Calculated properties

compound & symmetry & case & experimental value & theory & result \\
\hline
BaPb3 & R-3m & - & a = 7.287, c = 25.77 Å (hR9), density = 9.62 g/cm³ (Mg3In type, single crystal, X-ray density, single-crystal X-ray diffraction) & r2SCAN & a-axis length 7.420 Å; c lattice constant 25.80 Å; density 9.220 g/cm3; average nearest-neighbor distance ⟨d$_{NN}$⟩ 3.384 Å; shortest Pb–neighbor distance in the first coordination shell 3.189 Å; longest center-to-vertex distance in the Pb coordination polyhedron 4.231 Å \\
Mg$_{4}$ZnHgAs$_{4}$ & P3m1 & -1.5% uniaxial strain along [0001] & - & HSE06 & theoretical direct gap E$_{g}$,dir 0.896 eV; median ħω of optical transitions 4.024 eV; energy relative to the unstrained structure 1.356 meV/atom; uniaxial tensile stress (negative in compression) -1.417 GPa \\